First-principles data

When Ca2LaRuO6 (space group R-3, rhombohedral) is calculated with DFT-LDA (remark: doubtful: the gap is so narrow that the bands may be crossed or inverted), the calculated band gap is 0.1 eV.

When Cd4Mg2S3Se3 (space group P3m1) is calculated with DFT (PBEsol), the mean electron mass is 0.13 m_e.